Computed values

Crystal; Symmetry; Case; Theory; DOS within ~0.4 eV of E_F [states/eV per atom]
AlAsGa₆Sb₆; R3m, rhombohedral; (0001)-plane biaxial strain: +2%; vdW-DF2; 0.076